DFT results

Within rigid-ion Morse (force field), ZnTiO3 in Cmc21 (+3% uniaxial strain along [010]) (remark: doubtful: it relaxed to a cell whose proportions differ from the given one's by over 8%) is found to have an energy relative to the unstrained structure of 6.618 meV/atom and a σ (uniaxial, tension positive) of 6.795 GPa.
rocksalt magnesium telluride (biaxially strained by +0.5% in the (001) plane) was studied in GGA-PBEsol, where its energy relative to the unstrained structure equals 0.321 meV/atom and its mean in-plane stress σ_∥ (positive = tensile) equals 0.542 GPa.
Within optB88-vdW, Ga₅InP₅Sb in P3m1 (biaxially strained by -1.2% in the (0001) plane) is found to have an energy relative to the unstrained structure of 3.168 meV/atom and a mean in-plane stress σ_∥ (positive = tensile) of -1.848 GPa.
B₄P₃Sb in Amm2 (uniaxial strain ∥ [001]: +0.75%) was studied in PET-MAD-S 1.6 (machine-learned potential), where its energy relative to the unstrained structure equals 0.542 meV/atom and its σ (uniaxial, tension positive) equals 1.815 GPa.
GaInCu₂Te₄ in I-4 (biaxially strained by +0.75% in the (110) plane) was studied in r²SCAN, where its energy relative to the unstrained structure equals 0.996 meV/atom and its mean in-plane stress σ_∥ (positive = tensile) equals 0.734 GPa.
Within PET-OMAD-S (machine-learned potential), AlAuHf in F-43m (+1% (001) biaxial strain, out-of-plane dimension fixed) is found to have an energy relative to the unstrained structure of 3.854 meV/atom and a mean in-plane stress σ_∥ (positive = tensile) of 3.030 GPa.
Ca₂BaP₂ in P-3m1 (uniaxial strain ∥ [11-20]: -1.5%) was studied in GGA-PBEsol, where its energy relative to the unstrained structure equals 1.095 meV/atom and its σ (uniaxial, tension positive) equals -0.781 GPa.
Ta2O5 in Pmmn (-3% biaxial strain in the (001) plane) was studied in r2SCAN+SOC, where its energy relative to the unstrained structure equals 38.28 meV/atom and its mean in-plane stress σ_∥ (positive = tensile) equals -14.37 GPa.
Within non-SCC DFTB (tight binding), beta-cristobalite silicon(IV) oxide in I-42d (biaxially strained by +1.6% in the (001) plane) is found to have an energy relative to the unstrained structure of 0.891 meV/atom and a mean in-plane stress σ_∥ (positive = tensile) of 0.634 GPa.
Within r²SCAN, Sn₂ScLiO₆ in R3 (uniaxial strain ∥ [0001]: +1.2%) is found to have an energy relative to the unstrained structure of 1.002 meV/atom and a σ (uniaxial, tension positive) of 2.348 GPa.
AgMgRbTe₂ in I-4m2 (uniaxial ε_[001] = +1%, ε_⊥ = 0) was studied in LDA, where its energy relative to the unstrained structure equals 0.342 meV/atom and its σ (uniaxial, tension positive) equals 0.421 GPa.
Ga₅InBAs₇ in R3m (uniaxial strain ∥ [0001]: -1.5%) was studied in PET-OMAD-S+D3(BJ) (machine-learned potential), where its energy relative to the unstrained structure equals 2.005 meV/atom and its σ (uniaxial, tension positive) equals -2.035 GPa.